Simulation summary

formula; symmetry; theory; density [g/cc]; energy relative to competing phases [meV atom⁻¹]; DOS at E_F [per eV per atom]
Co₂Pd₇Te₆; C2, monoclinic; r²SCAN; 8.60; 68; 0.41